Computed values

Q: What does LAK on r²SCAN geometries give for an O atom (bonded to 2 In and 1 Ga; 2.90 Å from the defect) at an O vacancy holding one H (charge +1; as H on metal; the missing O was bonded to 1 In, 2 Ga and 1 Zn; nearest metals Ga at 1.8 Å, Zn at 2.1 Å, In at 2.3 Å, Ga at 2.3 Å and Ga at 3.4 Å) in InGaZnO₄ in the amorphous state (remark: such values missed their lab check; a learned potential made the glass)?
A: The quadrupole coupling C_Q of ¹⁷O is 4.29 MHz.